According to SG4, In5GaAs2Sb4 in P3m1 has a C44 of 18.25 GPa, a Voigt-Reuss-Hill Poisson ratio ν_VRH of 0.300, an estimated Vickers hardness (empirical correlation) of 3.270 GPa, a polycrystalline longitudinal sound velocity of 3.670 km/s, a polycrystalline shear wave velocity of 1.960 km/s and a Debye temperature ΘD from the average sound velocity of 206.5 K.
According to HSE06, Pd₃CaSr₂Si₆ in C2/m, No. 12 has a minimum optical phonon frequency ω_min at the Γ point (imaginary modes negative) of 69.44 cm-1.
At the LDA level, AlSc₂RhS₆ in R-3, No. 148 (remark: doubtful) shows a directionally averaged hole effective mass (harmonic mean) of 0.765 m₀.
According to HSE06, Bi₂As₂STe₅ in R3m, No. 160 has a CBM effective mass of 0.14 m₀.